First-principles data

Formula  Symmetry  Theory  Bulk modulus [GPa]
NbTaCN  No. 31  GGA-PBEsol  337
Ga5P2AsBi2  No. 5  GGA-PBEsol  60